1. SiTe2 (Fdd2): r2SCAN+rVV10 theoretical density 4.43 g/cm^3, decomposition energy (negative if stable) 24 meV/atom, cohesive energy 3.33 eV/atom; vs observed: SiTe2 (CdI2 type, P-3m1): density 4.39 g/cm³ (pycnometry)
2. (NH4)2Cd(NH3)2(C2O4)Cl2 (P-1): r2SCAN+rVV10 theoretical density 1.72 g/cm^3, decomposition energy (negative if stable) 58 meV/atom, cohesive energy 3.81 eV/atom
3. MgAl6SiAs8 (P-421m): DFT-r2SCAN theoretical density 3.68 g/cm^3, decomposition energy (negative if stable) 9 meV/atom, cohesive energy 3.74 eV/atom
4. OsPtAg (R-3m): DFT-r2SCAN theoretical density 17.77 g/cm^3, decomposition energy (negative if stable) 77 meV/atom, cohesive energy 5.53 eV/atom, density of states at the Fermi level 0.72 per eV per atom
5. Cu3HgTi24Se48I (Pm): r2SCAN+rVV10 theoretical density 4.84 g/cm^3, decomposition energy (negative if stable) 26 meV/atom, cohesive energy 4.61 eV/atom, density of states at the Fermi level 0.37 per eV per atom
6. NbO(AsO4) (Pnma): DFT-r2SCAN theoretical density 3.72 g/cm^3, decomposition energy (negative if stable) 10 meV/atom, cohesive energy 5.46 eV/atom
7. ScInTe3 (Pnma): DFT-r2SCAN theoretical density 5.09 g/cm^3, cohesive energy 3.60 eV/atom
8. Ru3IrTe8 (P2/m): DFT-r2SCAN theoretical density 8.95 g/cm^3, decomposition energy (negative if stable) 30 meV/atom, cohesive energy 4.04 eV/atom, density of states at the Fermi level 0.44 per eV per atom
9. Rb2CuCl3 (Pnma): DFT-r2SCAN theoretical density 3.30 g/cm^3, decomposition energy (negative if stable) 2 meV/atom, cohesive energy 3.24 eV/atom
10. Mn6SiB2 (Immm): DFT-r2SCAN theoretical density 6.66 g/cm^3, decomposition energy (negative if stable) 84 meV/atom, cohesive energy 4.29 eV/atom, density of states at the Fermi level 0.43 per eV per atom
11. Ta8W7Au6 (Fmmm): DFT-r2SCAN theoretical density 18.30 g/cm^3, decomposition energy (negative if stable) 30 meV/atom, cohesive energy 6.75 eV/atom, density of states at the Fermi level 0.46 per eV per atom
12. LaCoGe (P4/nmm), no spin: DFT-r2SCAN theoretical density 7.26 g/cm^3, cohesive energy 4.71 eV/atom, density of states at the Fermi level 0.724 per eV per atom
13. PaAuIn (F-43m): DFT-r2SCAN theoretical density 11.47 g/cm^3, decomposition energy (negative if stable) 46 meV/atom, cohesive energy 4.43 eV/atom
14. Hf6OsTe2 (P-62m): DFT-r2SCAN theoretical density 13.34 g/cm^3, decomposition energy (negative if stable) 64 meV/atom, cohesive energy 6.14 eV/atom, density of states at the Fermi level 0.50 per eV per atom
15. LiBaB3O6 (C2221): DFT-r2SCAN theoretical density 2.90 g/cm^3, decomposition energy (negative if stable) 113 meV/atom, cohesive energy 6.25 eV/atom
16. Cs2Th2Se5 (Cmc2_1): r2SCAN+rVV10 theoretical density 5.63 g/cm^3, decomposition energy (negative if stable) 33 meV/atom, cohesive energy 4.97 eV/atom
17. KTaSi2O7 (P4/mbm): DFT-r2SCAN theoretical density 4.22 g/cm^3, decomposition energy (negative if stable) 0 meV/atom, cohesive energy 6.46 eV/atom
18. CdAl2B3 (P-3m1): DFT-r2SCAN theoretical density 4.78 g/cm^3, decomposition energy (negative if stable) 73 meV/atom, cohesive energy 4.45 eV/atom, density of states at the Fermi level 0.18 per eV per atom
19. InTi4S8 (R-3m): DFT-r2SCAN theoretical density 3.36 g/cm^3, decomposition energy (negative if stable) 13 meV/atom, cohesive energy 4.87 eV/atom, density of states at the Fermi level 0.32 per eV per atom
20. Ir6ZnAl5 (Cmmm): DFT-r2SCAN theoretical density 13.98 g/cm^3, decomposition energy (negative if stable) -9 meV/atom, cohesive energy 6.13 eV/atom, density of states at the Fermi level 0.11 per eV per atom
21. Ag3BiSe4 (C2/m): r2SCAN+rVV10 theoretical density 7.76 g/cm^3, decomposition energy (negative if stable) 27 meV/atom, cohesive energy 3.05 eV/atom, density of states at the Fermi level 0.37 per eV per atom
22. Zr3AsN3 (P-31m): DFT-r2SCAN theoretical density 5.67 g/cm^3, decomposition energy (negative if stable) 119 meV/atom, cohesive energy 6.46 eV/atom, density of states at the Fermi level 0.20 per eV per atom
23. Sc3Zr7W2N12 (C2/m): DFT-r2SCAN theoretical density 7.87 g/cm^3, cohesive energy 6.93 eV/atom, density of states at the Fermi level 0.271 per eV per atom
24. ZnBe3Se4 (Amm2): r2SCAN+rVV10 theoretical density 4.61 g/cm^3, decomposition energy (negative if stable) 29 meV/atom, cohesive energy 3.90 eV/atom